Calculated properties

According to hybrid DFT (HSE06), a substitutional Se impurity at the O site (site 5 of 5) in monoclinic Y2O3 (1 out of 18) has a calculated largest energy gap near the Fermi level of 4.898 eV and a calculated E_gap (HOMO-LUMO) of 4.898 eV. In the lab, undoped Y2O3 (Ia-3) shows a band gap of 5.6 eV (approximate). At the hybrid DFT (HSE06) level, MgLaNO (Pmc21) shows a calculated largest energy gap near the Fermi level of 2.019 eV and a calculated E_gap (HOMO-LUMO) of 2.019 eV.